r2SCAN+D3(BJ) predicts that Pt3TaTeSe7 [Pm, monoclinic] has a lattice parameter along the a axis of 5.865 Å, a lattice parameter b of 3.688 Å, a length of lattice vector c of 12.59 Å, a calculated density of 8.825 g/cm^3, a nearest-neighbor distance averaged over all atoms of 2.521 Å and a β angle of the conventional unit cell of 91.12 °.
r2SCAN gives Ru substituting for Pt in Pt2Al3 [P-3m1] (1 in 18) a lattice parameter along the a axis of 4.205 Å, a length of lattice vector c of 5.198 Å, an average of the 11 shortest interatomic distances from the doping site of 2.649 Å and a relative change in volume per atom of -0.145 %.
r2SCAN predicts that a magnesium-on-indium substitution (MgIn) in AuIn2 [Fm-3m, cubic] (site fraction 1/16) has a lattice parameter along the a axis of 6.546 Å, an average of the 4 shortest interatomic distances from the doping site of 2.801 Å and a relative change in volume per atom of -1.234 %.
PBEsol predicts that Os substituting for Fe in BaFe4Sb12 [Im-3] (1 in 8) has a lattice parameter along the a axis of 9.137 Å, an average of the 6 shortest interatomic distances from the doping site of 2.618 Å and a relative change in volume per atom of 1.117 %.
r2SCAN gives Ga2Al2NP3 [Cm, monoclinic] a lattice parameter along the a axis of 6.412 Å, a lattice parameter b of 3.708 Å, a length of lattice vector c of 12.19 Å, a calculated density of 3.441 g/cm^3, a nearest-neighbor distance averaged over all atoms of 2.208 Å and an average Ga nearest-neighbor distance of 2.079 Å.
r2SCAN gives a nickel-on-cobalt substitution (NiCo) in CoPtPdCu [P4mm, tetragonal] (site fraction 1/8) a lattice parameter along the a axis of 2.723 Å, a length of lattice vector c of 7.171 Å, an average of the 12 shortest interatomic distances from the doping site of 2.655 Å and a relative change in volume per atom of -0.047 %.
r2SCAN predicts that Ca2Zn3GaGe4 [C222, orthorhombic] has a lattice parameter along the a axis of 6.148 Å, a lattice parameter b of 6.152 Å and a length of lattice vector c of 10.37 Å.
HSE06 predicts that Cs3Ag2Cl3Br2 [I4/mmm, tetragonal] has a lattice parameter along the a axis of 5.245 Å, a length of lattice vector c of 27.64 Å, a calculated density of 3.847 g/cm^3, a nearest-neighbor distance averaged over all atoms of 3.016 Å and a shortest interatomic contact of 2.544 Å.
r2SCAN gives an yttrium-on-zirconium substitution (YZr) (site 2 of 3) in Zr3TiSb2As2 [P3m1, trigonal] (site fraction 1/12) a lattice parameter along the a axis of 3.901 Å, a length of lattice vector c of 13.25 Å, an average of the 6 shortest interatomic distances from the doping site of 2.886 Å and a relative change in volume per atom of 1.143 %.
r2SCAN+D3(BJ) gives Zr2Sn3S5Se5 [Cm] a lattice parameter along the a axis of 32.63 Å, a lattice parameter b of 3.736 Å, a length of lattice vector c of 6.093 Å, a calculated density of 4.892 g/cm^3, a nearest-neighbor distance averaged over all atoms of 2.604 Å and a β angle of the conventional unit cell of 91.25 °.
PBEsol gives Co8Ga [I4/mmm, tetragonal] a lattice parameter along the a axis of 7.417 Å, a length of lattice vector c of 3.486 Å, a calculated density of 9.370 g/cm^3, a nearest-neighbor distance averaged over all atoms of 2.398 Å and a shortest interatomic contact of 2.377 Å.
r2SCAN predicts that a platinum-on-tin substitution (PtSn) in IrSn2 [Fm-3m, cubic] (site fraction 1/16) has a lattice parameter along the a axis of 6.339 Å, an average of the 4 shortest interatomic distances from the doping site of 2.742 Å and a relative change in volume per atom of -1.060 %.